Calculated properties

MACE-MPA-0 (machine-learned potential) predicts that CdZnGe2O6 (R3) has a Hill-averaged shear modulus G_H of 42.87 GPa, an isotropic Young's modulus in the Voigt–Reuss–Hill (VRH) scheme of 112.1 GPa, an elastic tensor component C11 of 277.8 GPa, an elastic tensor component C12 of 116.2 GPa, an elastic tensor component C13 of 28.91 GPa and an elastic tensor component C33 of 106.3 GPa. PET-OMAD-S (machine-learned potential) predicts that HfNb7N8 (Cmmm) has a Hill-averaged shear modulus G_H of 136.3 GPa, an isotropic Young's modulus in the Voigt–Reuss–Hill (VRH) scheme of 354.8 GPa, a Poisson's ratio from the Hill-averaged bulk and shear moduli of 0.301, a polycrystalline longitudinal sound velocity of 7.216 km s⁻¹, a polycrystalline shear wave velocity of 3.850 km s⁻¹ and a θ_D from elastic constants of 582.6 K. PET-OMat-S (machine-learned potential) gives Hf1 Mo8 Ti2 Zr1 (P3m1) a Hill-averaged shear modulus G_H of 55.43 GPa, an isotropic Young's modulus in the Voigt–Reuss–Hill (VRH) scheme of 151.4 GPa, an elastic tensor component C11 of 274.6 GPa, an elastic tensor component C12 of 157.4 GPa, an elastic tensor component C13 of 141.5 GPa and an elastic tensor component C33 of 265.4 GPa. SevenNet-l3i5 (machine-learned potential) predicts that Al2 Lu1 O6 Y1 (P3m1) has a Hill-averaged shear modulus G_H of 43.26 GPa, an isotropic Young's modulus in the Voigt–Reuss–Hill (VRH) scheme of 110.5 GPa, an elastic tensor component C11 of 263.6 GPa, an elastic tensor component C12 of 115.0 GPa, an elastic tensor component C13 of 44.78 GPa and an elastic tensor component C33 of 56.48 GPa.